According to GGA-PBEsol, CdCu2SiSe2Te2 (Fmm2) has a shear modulus (Hill average) of 23.65 GPa, a Young's modulus (Hill average) of 62.88 GPa, a Poisson's ratio (Hill average) of 0.330, a longitudinal speed of sound in a polycrystal of 4.019 km/s and a transverse speed of sound in a polycrystal of 2.026 km/s.
According to MACE-MPA-0 (machine-learned potential), VCu3 (Fm-3m) has a shear modulus (Hill average) of 43.91 GPa, a Young's modulus (Hill average) of 119.0 GPa and a Poisson's ratio (Hill average) of 0.355.
At the Stillinger-Weber (force field) level, Hg2ZnTe3 (I212121) shows a shear modulus (Hill average) of 11.52 GPa, a Young's modulus (Hill average) of 32.21 GPa, a highest zone-centre vibration of the computed cell of 241.8 cm⁻¹, a Poisson's ratio (Hill average) of 0.399, a longitudinal speed of sound in a polycrystal of 2.950 km/s and a transverse speed of sound in a polycrystal of 1.211 km/s.
According to PET-OMAD-S+D3(BJ) (machine-learned potential), In2Sc2YN5 (R-3m) has a shear modulus (Hill average) of 108.0 GPa, a Young's modulus (Hill average) of 272.4 GPa, an elastic constant C11 of 360.6 GPa, an elastic constant C12 of 117.7 GPa, an elastic constant C13 of 104.5 GPa and an elastic constant C33 of 335.7 GPa.
According to SevenNet-l3i5 (machine-learned potential), Hf3C2N (I4/mmm) has a shear modulus (Hill average) of 155.9 GPa, a Young's modulus (Hill average) of 388.4 GPa, an elastic constant C11 of 457.2 GPa, an elastic constant C12 of 181.9 GPa, an elastic constant C13 of 132.4 GPa and an elastic constant C33 of 486.0 GPa.
At the PET-OMat-S (machine-learned potential) level, ZrTiSi2 (P21/m) shows a shear modulus (Hill average) of 88.54 GPa, a Young's modulus (Hill average) of 219.6 GPa, a Poisson's ratio (Hill average) of 0.240, a longitudinal speed of sound in a polycrystal of 7.244 km/s, a transverse speed of sound in a polycrystal of 4.237 km/s and an elastic Debye temperature of 550.2 K.
At the PET-OMat-S (machine-learned potential) level, AlHfNb (Imma) (remark: doubtful: it relaxed to a cell whose proportions differ from the given one's by over 8%) shows a shear modulus (Hill average) of 35.56 GPa, a Young's modulus (Hill average) of 96.54 GPa, a Poisson's ratio (Hill average) of 0.357, a longitudinal speed of sound in a polycrystal of 4.341 km/s, a transverse speed of sound in a polycrystal of 2.045 km/s and an elastic Debye temperature of 254.9 K.
At the PET-OMat-S (machine-learned potential) level, SrPb5S6 (C2/m) shows a shear modulus (Hill average) of 26.90 GPa, a Young's modulus (Hill average) of 68.63 GPa, a Poisson's ratio (Hill average) of 0.276, a longitudinal speed of sound in a polycrystal of 3.605 km/s, a transverse speed of sound in a polycrystal of 2.007 km/s and an elastic Debye temperature of 221.1 K.
At the SevenNet-0 (machine-learned potential) level, Ga2Au2Ba (I4/mmm) shows a shear modulus (Hill average) of 13.76 GPa, a Young's modulus (Hill average) of 38.29 GPa, an elastic constant C11 of 74.78 GPa, an elastic constant C12 of 46.48 GPa, an elastic constant C13 of 52.61 GPa and an elastic constant C33 of 76.04 GPa.
At the PET-MAD-S 1.6+D3(BJ) (machine-learned potential) level, MoZnN2 (P63/mmc) shows a shear modulus (Hill average) of 136.4 GPa, a Young's modulus (Hill average) of 353.3 GPa, an elastic constant C11 of 569.9 GPa, an elastic constant C12 of 181.1 GPa, an elastic constant C13 of 146.2 GPa and an elastic constant C33 of 505.4 GPa.
According to rev-vdW-DF2, Al2NP (R3m) has a shear modulus (Hill average) of 57.41 GPa, a Young's modulus (Hill average) of 146.7 GPa, an elastic constant C11 of 186.9 GPa, an elastic constant C12 of 61.94 GPa, an elastic constant C13 of 59.64 GPa and an elastic constant C33 of 266.6 GPa.
At the MACE-MPA-0 (machine-learned potential) level, Al3Ni6TiTa2 (Immm) shows a shear modulus (Hill average) of 48.42 GPa, a Young's modulus (Hill average) of 133.2 GPa, a highest zone-centre vibration of the computed cell of 304.0 cm⁻¹, an energy of mixing from TiNi2Al and TaNi2Al in the Fm-3m structure of 0.014 meV/atom, a Poisson's ratio (Hill average) of 0.376 and a longitudinal speed of sound in a polycrystal of 5.230 km/s.
At the PET-OMat-S (machine-learned potential) level, PtIrW2 (Cmmm) shows a shear modulus (Hill average) of 160.7 GPa, a Young's modulus (Hill average) of 409.6 GPa, an energy relative to the Pmm2 structure of 43.88 meV/atom, a Poisson's ratio (Hill average) of 0.275, a longitudinal speed of sound in a polycrystal of 5.035 km/s and a transverse speed of sound in a polycrystal of 2.806 km/s.
At the PET-MAD-S 1.6 (machine-learned potential) level, Ga2In2Sb3As (P3m1) shows a shear modulus (Hill average) of 24.37 GPa, a Young's modulus (Hill average) of 62.33 GPa, an elastic constant C11 of 78.55 GPa, an elastic constant C12 of 31.39 GPa, an elastic constant C13 of 25.84 GPa and an elastic constant C33 of 101.4 GPa.
At the HSE level, BiCu2LiS4 (I-42m) shows a shear modulus (Hill average) of 21.65 GPa, a Young's modulus (Hill average) of 56.85 GPa, an elastic constant C11 of 64.17 GPa, an elastic constant C12 of 40.26 GPa, an elastic constant C13 of 43.43 GPa and an elastic constant C33 of 75.59 GPa.
According to MACE-MPA-0 (machine-learned potential), SnInTi6 (P-6m2) has a shear modulus (Hill average) of 16.71 GPa, a Young's modulus (Hill average) of 47.81 GPa, an elastic constant C11 of 141.9 GPa, an elastic constant C12 of 135.3 GPa, an elastic constant C13 of 70.48 GPa and an elastic constant C33 of 203.9 GPa.
According to rVV10, InSbSe3 (P21/m) has a shear modulus (Hill average) of 15.45 GPa, a Young's modulus (Hill average) of 40.59 GPa, a highest zone-centre vibration of the computed cell of 200.2 cm⁻¹ and a Poisson's ratio (Hill average) of 0.313.
At the BLYP+U level, HfKF5 (Immm) shows a shear modulus (Hill average) of 12.07 GPa, a Young's modulus (Hill average) of 31.30 GPa, a Poisson's ratio (Hill average) of 0.296, a longitudinal speed of sound in a polycrystal of 3.474 km/s and a transverse speed of sound in a polycrystal of 1.870 km/s.
At the PET-MAD-S 1.6 (machine-learned potential) level, Nb3TaC2P2 (P3m1) shows a shear modulus (Hill average) of 121.0 GPa, a Young's modulus (Hill average) of 303.9 GPa, an elastic constant C11 of 322.4 GPa, an elastic constant C12 of 125.8 GPa, an elastic constant C13 of 149.5 GPa and an elastic constant C33 of 376.2 GPa.
According to SevenNet-0 (machine-learned potential), Ti5NbCN5 (P3m1) has a shear modulus (Hill average) of 128.4 GPa, a Young's modulus (Hill average) of 334.4 GPa, an elastic constant C11 of 448.7 GPa, an elastic constant C12 of 183.3 GPa, an elastic constant C13 of 219.9 GPa and an elastic constant C33 of 389.0 GPa.
At the GGA-PBEsol level, Cd3CaO4 (Pmmm) shows a shear modulus (Hill average) of 54.66 GPa, a Young's modulus (Hill average) of 144.6 GPa, a Poisson's ratio (Hill average) of 0.323, a longitudinal speed of sound in a polycrystal of 5.450 km/s and a transverse speed of sound in a polycrystal of 2.788 km/s.
At the PET-OMAD-S (machine-learned potential) level, LaRu (Pm-3m) shows a shear modulus (Hill average) of 5.02 GPa, a Young's modulus (Hill average) of 14.82 GPa, an elastic constant C11 of 110.5 GPa, an elastic constant C12 of 94.42 GPa, an elastic constant C44 of 3.63 GPa and a Poisson's ratio (Hill average) of 0.475.
According to PET-OMAD-S (machine-learned potential), Mg2BaAs2 (C2/m) has a shear modulus (Hill average) of 32.46 GPa, a Young's modulus (Hill average) of 79.08 GPa, a Poisson's ratio (Hill average) of 0.218, a longitudinal speed of sound in a polycrystal of 4.626 km/s, a transverse speed of sound in a polycrystal of 2.777 km/s and an elastic Debye temperature of 306.8 K.
At the GGA-PBEsol level, CdPb3Te4 (Pmmm) shows a shear modulus (Hill average) of 23.32 GPa, a Young's modulus (Hill average) of 59.91 GPa, a highest zone-centre vibration of the computed cell of 114.2 cm⁻¹, a Poisson's ratio (Hill average) of 0.284, a longitudinal speed of sound in a polycrystal of 3.087 km/s and a transverse speed of sound in a polycrystal of 1.695 km/s.